DFT results

r²SCAN+rVV10 gives orthorhombic Cs1 O3 V1 (space group Pbcm) an energy of formation of -2.59 eV per atom.
RPBE predicts that the (010) surface of Sm3Ru2GaGe2 (space group Cmcm) has an adsorption energy of whole N2 in RPBE of -0.60 eV.